Calculated properties

According to DFT-r2SCAN, Ca2IrGa6 in C2/m, no. 12 has a mean Ca Bader volume of 13.5 Å^3, a mean Ir Bader volume of 25.9 Å^3 and a mean Ga Bader volume of 19.1 Å^3.
According to r2SCAN+U, Ca3CoAl4O10 in Pca2_1, no. 29 has a mean Ca Bader volume of 12.4 Å^3, a mean Co Bader volume of 11.4 Å^3, a mean Al Bader volume of 3.5 Å^3 and a mean O Bader volume of 16.7 Å^3.